[TASK] silicon vacancy close to the Si(111)/Si₃N₄ interface, 7.0 Å into the Si from interface 1, at a site bonded to 4 Si (remark: one site in one model; one charge is only metastable; the same calculation in HSE06 missed its lab check): E(+2/+1) − E_V, with E_V of Si = -0.55 eV, E(+1/0) − E_V, with E_V of Si = -0.37 eV
[DD-PBE0 on HSE06 geometries] corundum (Al₂O₃), Nb_Al, charge +1, spin 1/2, about C1 symmetry, nucleus: O with 3 Al at 1.86 to 2.03 Å and 1 Nb at 2.09 Å, 2.09 Å from the atom with the most spin: isotropic hyperfine interaction with the oxygen-17 nucleus = -3.62 MHz, electron–nuclear dipolar coupling constant T for ¹⁷O (A∥ = A_iso + 2T) = -4.49 MHz, ¹⁷O nuclear quadrupole coupling e²Qq/h = 2.77 MHz, site spin magnetisation (Voronoi-cell integration) = 0.037 electrons
[DFT (LDA)] monolayer In₂S₂Se in the α-In₂Se₃ structure with atomic sequence S–In–S–In–Se from bottom to top, coherent polarization reversal at fixed lattice, polar form having its fourfold metal below (remark: not checked against measurements): E_b (polar → reversed) = 39.50 meV per 5-atom cell, back-switching barrier from the reversed form = 40.64 meV per 5-atom cell
[r2SCAN+rVV10] wurtzite Zn0.67Mg0.33O with Ga on 8.33% of the cation sites and compensating vacancies on 4.17% of the cation sites, stress-free, one quasi-random Zn26Mg16Ga4O48 cell (remark: not checked against measurements): static relative permittivity ε_r normal to c at constant strain = 7.40, ε_33^S (static) = 9.17
[B2GP-PLYP-D3(BJ)//ωB97X-D3(BJ)] gas-phase dissociative electron attachment e⁻ + La(NH2)(OiPr)2 → La(NH2)(OiPr)⁻ + OiPr (remark: not checked against measurements): thermochemical onset at 0 K = 4.15 eV
[r2SCAN+rVV10] porous methylated silica glass (SiCOH) containing two CH3 groups per three Si (modeled by Si₂₇C₁₈O₄₅H₅₄), reaction Si-CH3 + H2S → Si-SH + CH4 of one molecule with one Si-CH3 bond, at one 1.84 Å bond picked as typical, with the attacked Si bonded to O at 1.62, O at 1.62, O at 1.64 and C at 1.84 Å, and the leaving C to H at 1.09, H at 1.09, H at 1.10 and Si at 1.84 Å at angles of 111°, 111° and 111° to the bond, at the transition state (remark: the glass is a bond-switching model): Bader effective charge of the Si being attacked = 3.14 e, atoms-in-molecules (AIM) net charge of the leaving carbon = -0.53 e, AIM charge on the sulfur atom from the reactant molecule = -0.47 e, Bader charge on the transferred H atom = 0.13 e
[hybrid DFT (HSE06)] wurtzite GaN (P6₃mc, No. 186), Ptᵢ, charge +1, spin 1/2, about C1 symmetry, nucleus: N with 3 Ga at 1.90 to 2.05 Å and 1 Pt at 1.97 Å, 1.97 Å from the atom with the most spin: p-orbital spin population in the atom's PAW sphere = 0.162 electrons
[DFT (r2SCAN)] amorphous Ga-Zn-O with Ga:Zn = 2:1, Ga atom (neighbours O at 1.84, 1.85 and 1.91 Å; H at 1.57 Å; nearest metal Zn at 2.96 Å; 1.57 Å from the defect) at interstitial H (charge -1; as H on metal; nearest metals Ga at 1.6 Å, Ga at 2.7 Å, Zn at 2.8 Å, Zn at 3.0 Å and Ga at 3.0 Å) (remark: not checked against measurements; a learned potential made the glass; usually not the lowest form at this charge; includes a lasting rearrangement of the glass; without the cell's charged background, about 0.2 eV higher per unit of positive charge; with the core hole its sign may differ): initial-state contribution to the Ga 1s binding energy shift from the average over Ga atoms in the defect-free film = -0.31 eV, defect-induced initial-state shift in the Ga 1s binding energy of the same atom = -0.23 eV
[DFT (r2SCAN)] ZB GaAs, V_As-N_As pair, μ_tot(q = 0) = 1 μB, μ_tot(q = -1) = 0 μB, q = 0 in a metastable atomic configuration (remark: one charge is never the lowest (negative U); one vibration describes it poorly; such values missed their lab check): effective harmonic phonon energy of the q = 0 potential energy curve in the 0/-1 configuration coordinate diagram = 10 meV, S (q = -1, from the q = 0 geometry) = 43, effective harmonic phonon energy of the q = -1 potential energy curve in the 0/-1 configuration coordinate diagram = 12 meV
[r2SCAN ΔSCF on r2SCAN+rVV10 geometries] clean m-HfO₂(001), Ru atom (bonded to 7 C, and to O of the surface) of intact adsorbed Ru(EtCp)2, adsorbed at a surface density of 0.95 × 10¹⁴ per cm² (remark: its lab check passed, but had no case like this; the surface is metastable, as it has a lower form; partly dissociated, with a bond stretched by over 18%; its calibration, in a metal, may not carry over; a bond of the surface opens; less sure for a transition metal in a compound): Ru 3d5/2 BE (vs. E_vac of the adsorbate-free surface, one-point calibration to experiment) = 286.01 eV
[transition-state theory on HSE06-D3(BJ)//r2SCAN+rVV10 with a CCSD(T) cluster correction] α-cristobalite SiO2(101) with 4.9 single silanols per nm², reaction O-H* + SiH3Me → O-SiH2Me* + H2 (first ligand exchange), 1.63 nm² cell (remark: r2SCAN+rVV10 missed its lab check on barriers): log10 reaction rate (s⁻¹ per free site, from the gas, 1 Torr, 100 °C) = -17.8, log10 reaction rate (s⁻¹ per free site, from the gas, 1 Torr, 200 °C) = -13.7, log10 reaction rate (s⁻¹ per free site, from the gas, 1 Torr, 300 °C) = -11.1, log10 reaction rate (s⁻¹ per free site, from the gas, 1 Torr, 400 °C) = -9.2, log10 of the rate constant (s⁻¹) for reaction from the adsorbed state at 100 °C = -12.0, log10 of the rate constant (s⁻¹) for reaction from the adsorbed state at 200 °C = -7.2
[DD-r2SCAN] diamond cubic Si (Fd-3m), Al on Si's site next to interstitial Fe, net spin 4 μB at charge +1 and 3 μB at charge 0 (remark: such values missed their lab check): E(q = +1, R_eq of q = 0) − E(q = +1, R_eq of q = +1) = 0.10 eV, S (q = +1, from the q = 0 geometry) = 5.4, effective harmonic phonon energy of the q = +1 potential energy curve in the +1/0 configuration coordinate diagram = 18 meV, E(q = 0, R_eq of q = +1) − E(q = 0, R_eq of q = 0) = 0.11 eV, S (q = 0, from the q = +1 geometry) = 6.3, effective harmonic phonon energy of the q = 0 potential energy curve in the +1/0 configuration coordinate diagram = 18 meV